Simulation summary

Calculations on a Ge dangling bond (backed by two Si and one Ge) near the interface of SiO2 on relaxed Si0.5Ge0.5(001) (0.5 Å into the Si0.5Ge0.5 from interface 2, total charge +1, reaction: Ge-H + H on an anion → bare Ge + H2) with r²SCAN (remark: one path at one site in one model; the same calculation in HSE06 missed its lab check) yield an energy of the initial state relative to the neutral dangling bond alone, H2 in the gas and a hole at the valence edge of Si0.5Ge0.5 of 0.40 eV, an energy of the transition state relative to the neutral dangling bond alone, H2 in the gas and a hole at the valence edge of Si0.5Ge0.5 of 0.74 eV and an energy of the final state relative to the neutral dangling bond alone, H2 in the gas and a hole at the valence edge of Si0.5Ge0.5 of 0.45 eV.